DFT results

Compound  Space group  Case  Functional  Remark  Result
Hf1 S1 Se1  P2/m  neutral S on the Se site (SSe), 24-atom cell, μi = μi(pure element)  PBE+D3(BJ)  -  defect formation energy -0.55 eV
Cd2 Mg1 O3  Cm  -  LDA  -  mean atomic volume 14.2 Å³ per atom
Ag1 Mo1(010) surface  P21/m  10.2 Å slab  GGA-PBEsol  -  work function 4.58 eV
Ga1 S1 Se1 Tl1  P3m1  I on the Se site (ISe) (next to 3 Ga), 1 of 8 replaced  PBE+D3(BJ)  doubtful  substitutional energy 0.72 eV
S1 Se1 Zn2  P3m1  -  GLLB-SC  -  theoretical direct band gap 2.514 eV
Fe1 Li1 O4 Ti1  C2  neutral O interstitial (O_i), 28 atoms per supercell  GGA-PBE  -  total magnetization of the cell 0.001 Bohr magnetons; highest spin moment of any atom 3.704 Bohr magnetons
Al1 Sb2 Sc1  R3m  neutral Al-site vacancy (VAl), 28 atoms per supercell  r²SCAN  -  total magnetization of the cell 3 Bohr magnetons; highest spin moment of any atom 0.268 Bohr magnetons
Ge3 Si2 Sn1(100) surface  I-4m2  8.2 Å slab, dangling bonds saturated with H  HSE06@PBE  -  IP 4.73 eV
Ba1 Cd1 O1 Se1  Pm  -  HSE03  -  theoretical VBM–CBM gap 1.07 eV
Al1 Ga3 In4 O12  R3  -  GGA-PBE  -  theoretical VBM–CBM gap 1.61 eV
W2As2IBr  Pm  -  LDA  -  average DOS within approximately ±0.4 eV of the Fermi level 0.499 states/eV per atom
MnS  Fm-3m  (001) surface, 12.4 Å film  GGA-PBEsol  not the ground state  work function 4.04 eV
Cr1 Ge1 Te3  R-3  nanosheet, thickness 1 layer  GGA-PBEsol  -  electron affinity (EA) 4.66 eV
Al7 Co1  P-6m2  -  WC  -  average DOS within approximately ±0.4 eV of the Fermi level 0.488 states/eV per atom; spin polarisation near the Fermi level -6.68 %; highest spin moment of any atom 0.437 Bohr magnetons
Mg1 O6 Sn5  Pmm2  -  rVV10  without LO-TO splitting  highest optical phonon frequency at Γ 578 cm⁻¹
A15 V3Si  Pm-3n  neutral Si vacancy, 32-atom cell, Si-rich  GGA-PBE  -  defect formation energy 4.91 eV
Cu3 Ni2  C2/m  -  GGA-PBE  doubtful  average DOS within approximately ±0.2 eV of the Fermi level 0.767 states/eV per atom
C1 Ge3  P3m1  neutral Ge-site vacancy (VGe) (site 4 of 6), 32 atoms per supercell  AM05  doubtful  average DOS within approximately ±0.4 eV of the Fermi level 0.188 states/eV per atom
Mo2Se3Te  Cm  -  GLLB-SC  doubtful  average electron effective mass 0.52 m_e
Mo1 N2 Zr1  P3m1  Pb on the Zr site (PbZr), 1 of 9 replaced  optB88-vdW  -  average DOS within approximately ±0.4 eV of the Fermi level 0.386 states/eV per atom
Al5 Rh1  Amm2  -  GGA-PBEsol  -  unit cell dimension a 4.432 Å; b 2.963 Å; unit-cell edge length c 13.80 Å
C2 Nb3 V1(11-20) surface  P3m1  6.2 Å slab  HSE06  doubtful: the step to a band edge, which was taken from another method's bands, may not hold here  electron affinity (EA) 3.18 eV
zinc-blende GaAs  F-43m  Cd substituting for Ga, 1 in 16  LDA  doubtful: it includes the strain energy of another functional's geometry  substitutional energy 1.03 eV
niobium metal (Nb)  -  film, in (001) orientation,, approximately 10 Å thick  PW91  -  average DOS within approximately ±0.2 eV of the Fermi level 1.037 states/eV per atom